Simulation summary

* KTl2PO4 (Pmn21): r²SCAN+rVV10 shifted to the HSE06 gap refractive index at 589 nm (along a) 2.10, refractive index at 589 nm (along b) 2.01, refractive index at 589 nm (along c) 2.11
* HfRh6As4 (P-6m2): r2SCAN colour CIELAB (L*) 75, colour CIELAB (a*) 1, colour CIELAB (b*) 2, colour CIELAB (C*) 2